First-principles data

formula	space group	method	result
trigonal Al2N	P3m1, no. 156	r2SCAN meta-GGA	volume 12.8 Å³ per atom
trigonal Ru34AlO2	P3m1, no. 156	r2SCAN meta-GGA	net moment 0.00 μB per atom
Nb4Fe3Ge	Im-3m	r2SCAN meta-GGA	bulk modulus 181 GPa
monoclinic NiSn2O5	Pm, no. 6	r²SCAN+U+rVV10	largest atomic moment 1.67 μB; magnetisation 0.00 T; lead of parallel spins over the best other order -2 meV per magnetic atom